Calculated properties

At the rigid-ion Morse (force field) level, anatase TiO2 (+2% uniaxial strain parallel to [001]) shows an energy relative to the unstrained cell of 1.725 meV/atom and a uniaxial stress, positive in tension of 2.365 GPa.
At the DFT-LDA level, WMo (Cmmm) (ε_biax = -2% in the (001) plane) shows an energy relative to the unstrained cell of 19.97 meV/atom and a mean in-plane stress, positive in tension of -11.27 GPa.
According to Stillinger-Weber (force field), Cd4S3Se (P-43m) (-2% uniaxial strain parallel to [110]) has an energy relative to the unstrained cell of 3.221 meV/atom and a uniaxial stress, positive in tension of -2.027 GPa.
According to SevenNet-0 (machine-learned potential), MgCdZn2O4 (R3m) (+1.5% biaxial strain in the (0001) plane) has an energy relative to the unstrained cell of 3.448 meV/atom and a mean in-plane stress, positive in tension of 2.706 GPa.
At the PET-OMat-S (machine-learned potential) level, Fe3Co8Pd (P2/m) (ε_biax = +1% in the (010) plane) shows an energy relative to the unstrained cell of 1.080 meV/atom and a mean in-plane stress, positive in tension of 1.396 GPa.
At the SevenNet-0+D3(BJ) (machine-learned potential) level, LaNdO3 (P3m1) (+0.5% biaxial strain in the (0001) plane) shows an energy relative to the unstrained cell of 0.526 meV/atom and a mean in-plane stress, positive in tension of 1.040 GPa.
According to r2SCAN meta-GGA, In3Ga2P2As3 (R3m) ((0001) in-plane biaxial strain of +1%, no out-of-plane cell relaxation) has an energy relative to the unstrained cell of 2.442 meV/atom and a mean in-plane stress, positive in tension of 1.513 GPa.
At the r2SCAN meta-GGA level, In2AlAs3 (I-4m2) (-3.6% biaxial strain in the (110) plane) shows an energy relative to the unstrained cell of 21.21 meV/atom and a mean in-plane stress, positive in tension of -3.698 GPa.